First-principles data

| Crystal | Space group | Theory | Magnetic moment [μ_B/atom] |
|---|---|---|---|
| Gd$_2$Ca$_2$O$_5$ | C2/m, #12 | r²SCAN | 0.00 |